First-principles data

[r²SCAN+rVV10] tetragonal Ba4Fe2S4I5 (I4/m): bulk modulus K = 31 GPa
[r²SCAN] tetragonal ZrGa3 (I4/mmm): bulk modulus K = 109 GPa
[r²SCAN] rhombohedral Y3Co7Ga2 (R-3m): bulk modulus K = 119 GPa
[r²SCAN] Y2ScSbO7 (Imma): bulk modulus K = 180 GPa
[r²SCAN] orthorhombic NdPtGa (Pnma): bulk modulus K = 110 GPa
[r²SCAN+rVV10] monoclinic GaIrSe3 (P2_1/m): bulk modulus K = 39 GPa
[r²SCAN] La3RuPt2Sn3 (P-62m): bulk modulus K = 101 GPa
[r²SCAN] tetragonal Rh3PdZn4 (I4/mmm): bulk modulus K = 187 GPa
[r²SCAN] orthorhombic NiCu2Zn (Pmm2): bulk modulus K = 165 GPa
[r²SCAN] hexagonal SrTl2 (P6_3/mmc): bulk modulus K = 34 GPa
[r²SCAN] Ta5W4Zn (P4/mmm): bulk modulus K = 234 GPa
[r²SCAN+rVV10] orthorhombic tin monotelluride (SnTe) (Pnma): bulk modulus K = 26 GPa [experimental value: SnTe (cubic, Fm-3m): bulk modulus = 45.7 GPa (single crystal, 80 K, from single-crystal elastic constants)]
[r²SCAN] monoclinic sodium hydrazinidoborane (NaBN2H6) (P2_1/c): bulk modulus K = 17 GPa
[r²SCAN] rhombohedral KTmS2 (R-3m): bulk modulus K = 50 GPa
[r²SCAN+rVV10] Ba3SrCa2Te6 (C2/m): bulk modulus K = 36 GPa
[r²SCAN+U] tetragonal AlVSbO6 (P4_2nm): bulk modulus K = 237 GPa
[r²SCAN] orthorhombic Ti6Ru5Ir (Immm): bulk modulus K = 234 GPa
[r²SCAN] Nb3S4 (P63/m): bulk modulus K = 94 GPa
[r²SCAN] hexagonal lanthanum indium oxide (LaInO3) (P6_3/mmc): bulk modulus K = 141 GPa
[r²SCAN] orthorhombic Pd8Bi2P (Immm): bulk modulus K = 135 GPa
[r²SCAN] monoclinic CrRh2Pt8 (C2/m): bulk modulus K = 245 GPa
[r²SCAN] orthorhombic BaIn2GaGe (Imm2): bulk modulus K = 46 GPa
[r²SCAN] Ba2ZnSi2O7 (C2/c): bulk modulus K = 85 GPa
[r²SCAN+rVV10] monoclinic C7H2AgI3O2 (P2_1/c): bulk modulus K = 16 GPa